DFT results

Q: What does r²SCAN+rVV10 give for FeCN2 in P63/mmc?
A: The maximum local magnetic moment is 3.34 μB and the saturation magnetic polarisation J_s is 0.00 T.